r2SCAN+rVV10 with dielectric-dependent hybrid r2SCAN band edges gives CuInS$_{2}$(110)/AlP(110) (remark: this method missed its lab check) a conduction offset (film less substrate) of -0.81 eV.
r2SCAN+rVV10 gives cubic ZnS(110)/CuAlSe$_{2}$(110) (remark: this method missed its lab check) a conduction offset (film less substrate) of -0.09 eV.
HSE06 predicts that Fm-3m LiF(100) on Fd-3m Ge(100) (remark: this method missed its lab check) has a conduction offset (film less substrate) of 5.62 eV.
HSE06 gives BP(110)/SiC(110) (F$\bar{4}$3m) (remark: this method missed its lab check) a conduction offset (film less substrate) of 1.29 eV.
r2SCAN+rVV10 with HSE06 band edges gives InAs(110)/CuInTe$_{2}$(110) (remark: this method missed its lab check) a conduction offset (film less substrate) of -0.75 eV.
r2SCAN+rVV10 with dielectric-dependent hybrid r2SCAN band edges predicts that AlN(0001)B/6H SiC(0001)A, coincidence cell 3 (remark: this method missed its lab check) has a conduction offset (film less substrate) of 0.56 eV.
r2SCAN+rVV10 with HSE06 band edges gives cubic GaN(100)/SiC(100) (F$\bar{4}$3m), coincidence cell 2 (remark: this method missed its lab check) a conduction offset (film less substrate) of 0.47 eV. In experiments on the interface of SiC with GaN, the conduction band offset is 0.62 eV (in size, on 6H-SiC, type-II).
r2SCAN+rVV10 gives AlAs(110)/AlP(110) (remark: this method missed its lab check) a conduction offset (film less substrate) of 0.44 eV.
r2SCAN+rVV10 gives CuAlTe$_{2}$(110)/GaSb(110) (remark: this method missed its lab check) a conduction offset (film less substrate) of 0.90 eV.
r2SCAN+rVV10 gives ZnTe(100)/GaSb(100), coincidence cell 2 (remark: this method missed its lab check) a conduction offset (film less substrate) of 0.86 eV. As measured, the interface of GaSb with ZnTe has a conduction band offset of 1.25 eV (in size, crystalline ZnTe on GaSb(110), photoemission).
r2SCAN+rVV10 with dielectric-dependent hybrid r2SCAN band edges predicts that InAs(100)/cubic CdS(100), coincidence cell 2 (remark: this method missed its lab check) has a conduction offset (film less substrate) of -0.95 eV.
r2SCAN+rVV10 predicts that CuInSe$_{2}$(110)/AlAs(110) (remark: this method missed its lab check) has a conduction offset (film less substrate) of -1.15 eV.
r2SCAN+rVV10 with HSE06 band edges predicts that F-43m BeTe(110) on I-42d CuInSe2(110) (remark: this method missed its lab check) has a conduction offset (film less substrate) of 1.64 eV.
r2SCAN+rVV10 predicts that F-43m InP(100) on F-43m InAs(100), fit 4 (remark: this method missed its lab check) has a conduction offset (film less substrate) of 0.71 eV. Experiment gives the interface of InP with InAs a conduction band offset of 0.5 eV (InP's edge is the higher).
r2SCAN+rVV10 with dielectric-dependent hybrid r2SCAN band edges gives CuInSe$_{2}$(110)/GaAs(110) (remark: this method missed its lab check) a conduction offset (film less substrate) of -0.76 eV.
r2SCAN+rVV10 with dielectric-dependent hybrid r2SCAN band edges gives AlP(110)/cubic ZnS(110) (remark: this method missed its lab check) a conduction offset (film less substrate) of -0.50 eV.
HSE06 gives CuAlTe$_{2}$(110)/AlSb(110) (remark: this method missed its lab check) a conduction offset (film less substrate) of 0.28 eV.
r2SCAN+rVV10 with HSE06 band edges predicts that InP(110)/GaSb(110) (remark: this method missed its lab check) has a conduction offset (film less substrate) of -0.30 eV.
HSE06 predicts that MgO(100)/Ge(100) (remark: this method missed its lab check) has a conduction offset (film less substrate) of 4.73 eV. Experimentally, the interface of Ge with MgO has a conduction band offset of 3.48 eV (MgO's edge is the higher, from measured valence offset and band gaps 7.83 and 0.67 eV, XPS core-level).